Calculated properties

Q: What does DFT-PBEsol give for Al3Ga3PAs2Sb3 in Cm?
A: The energy of mixing from Ga6PAs2Sb3 and Al6PAs2Sb3 in the Cm structure is 20.24 meV/atom.